First-principles data

[r2SCAN meta-GGA] BaMn2O4 (Pbcn), (010) surface: surface energy = 0.69 J/m2
[r2SCAN meta-GGA] AlPd5Sb (001) (No. 123): surface energy = 1.35 J/m2
[r2SCAN meta-GGA] CdAg6 (13-41) (No. 148): surface energy = 0.98 J/m2
[r²SCAN+rVV10] Bi6In2Sr5 (110) (No. 55): surface energy = 0.63 J/m2
[r2SCAN meta-GGA] Sc5O7 (311) (No. 12): surface energy = 1.06 J/m2
[r²SCAN+U] Mg2Sn3O8 (P63mc), (0001) surface (remark: may be polar): surface energy = 0.95 J/m2
[r2SCAN meta-GGA] orthorhombic Fe3B (021): surface energy = 2.74 J/m2
[r2SCAN meta-GGA] ordered MgSn0.5Si0.5N2 (111) (No. 121) (remark: may be polar): surface energy = 2.26 J/m2
[r²SCAN+rVV10] defect chalcopyrite Ga2CdSe4 (102): surface energy = 0.63 J/m2
[r²SCAN+rVV10] HfAsH (11-22) (No. 187): surface energy = 1.91 J/m2
[r2SCAN meta-GGA] Al2PtHf6 (21-31) (No. 189): surface energy = 2.11 J/m2
[r2SCAN meta-GGA] TaInSr2O6 (121) (No. 87): surface energy = 1.39 J/m2
[r2SCAN meta-GGA] MgFe2O4 (Fd-3m), (100) surface (remark: may be polar): surface energy = 1.24 J/m2
[r2SCAN meta-GGA] AgBa2TeO6 (100) (No. 87): surface energy = 0.96 J/m2
[r²SCAN+rVV10] BiHg3Cs (111) (No. 107): surface energy = 0.38 J/m2
[r²SCAN+rVV10] In3SbSe2 (I4/mmm), (211) surface: surface energy = 0.52 J/m2